DFT results

Q: What does r²SCAN give for Cs2RbMgF6 (Fm-3m)?
A: The field gradient Vzz (F) is 7.80 ×10²¹ V/m² and the field gradient's asymmetry (F) is 0.20.

Task: estimate the r²SCAN result for AuSe (gold monoselenide) (C2/c).
Answer: field gradient Vzz (Au) -29.1 ×10²¹ V/m², field gradient's asymmetry (Au) 0.82, quadrupole coupling size (Au) 385 MHz and highest NQR line (Au) 213 MHz

Q: What does r²SCAN give for Ti4WIr (P-3m1)?
A: The field gradient Vzz (W) is -5.59 ×10²¹ V/m², the field gradient Vzz (Ir) is -6.13 ×10²¹ V/m², the field gradient's asymmetry (Ir) is 0.00, the quadrupole coupling size (Ir) is 121 MHz and the highest NQR line (Ir) is 60.5 MHz.

Q: What does r²SCAN give for La$_3$IrIn intermetallic (P2$_1$/m)?
A: The field gradient Vzz (Ir) is -40.7 ×10²¹ V/m², the field gradient's asymmetry (Ir) is 0.14, the quadrupole coupling size (Ir) is 803 MHz and the highest NQR line (Ir) is 403 MHz.